Calculated properties

At the r2SCAN level, VMn6Ge (P4/mmm) shows a V 3d orbital occupancy per atom of 4.0, a V 3d-band center vs. E_F (occupied states) of -2.05 eV, a Mn 3d orbital occupancy per atom of 5.6, a Mn 3d-band center vs. E_F (occupied states) of -3.36 eV, a Ge 4s orbital occupancy per atom of 1.6 and a Ge 4s-band center vs. E_F (occupied states) of -9.45 eV. According to r2SCAN, V6AuGa (C2/m) has a free-carrier plasma frequency of 2.87 eV, an rms Fermi velocity ⟨v_F²⟩^(1/2) of 2.42 ×10⁵ m/s, a figure of merit ρ_0λ of 15.8 ×10⁻¹⁶ Ω m², a lowest plasma frequency ω_p of 2.41 eV, a largest principal value of ω_p of 3.36 eV and a product of resistivity and electron mean free path along the most favourable axis of 11.8 ×10⁻¹⁶ Ω m². At the r2SCAN level, YScPtZn (F-43m) shows a L* of 69, a CIELAB a* of 11, a CIE b* of 21 and a CIELAB chroma C* of 24. At the r2SCAN+U level, monoclinic LuNiO3 shows a single-crystal elastic constant C44 of 115 GPa, a single-crystal elastic constant C55 of 80.5 GPa, a single-crystal elastic constant C66 of 103 GPa, a single-crystal elastic constant C15 of -0.8 GPa, a single-crystal elastic constant C25 of -4.2 GPa and a single-crystal elastic constant C35 of 7.8 GPa. According to HSE06, AgIn3Sb2Te2 (P-4m2) has a calculated bandgap of 0.45 eV. At the r2SCAN level, PdAuGa4 (I4_1/amd) shows a bandwidth of hyperbolic dispersion of 0.00 eV and a mean imaginary part of the interband dielectric function from 800 to 2500 nm of 26. At the r2SCAN level, the 189Os Mössbauer parameters of Y3Os4Ge13 (Pm-3n) shows an Os isomer shift relative to a ¹⁸⁹Ir source of 0.34 mm/s. At the r2SCAN level, Nb5WMo6 (Immm) shows a cell volume per atom of 16.5 Å^3/atom. At the r2SCAN+rVV10 shifted to the HSE06 gap level, K2InP2S7 (C2/m) shows an absorption threshold for vertical transitions at α = 1 μm⁻¹ of 3.22 eV, a calculated onset energy in excess of the band gap E_g of 0.21 eV, an absorption threshold for vertical transitions at α = 10 μm⁻¹ of 4.13 eV, an optical absorption coefficient for vertical transitions at a wavelength of 589 nm of 0.00 per μm and an ideal solar cell efficiency for a 0.5 μm thick absorber with direct absorption only of 2.5 %. According to r2SCAN, ordered Hf0.5Ti0.5Fe2 (F-43m) has an average Bader charge of Hf of 1.33 e, an average Bader charge of Ti of 1.25 e and an average Bader charge of Fe of -0.65 e. At the r2SCAN level, EuPaP2 (R-3m) shows a dip position in the reflection spectrum of 410 nm and a reflectance at the local minimum of the reflection spectrum of 36 %. At the r2SCAN+U level, Li2Co(CO3)(SO4) (P2_1/m) shows an O 2p orbital occupancy per atom of 4.9 and a DOS-weighted average of E − E_VBM over occupied O 2p states of -3.70 eV.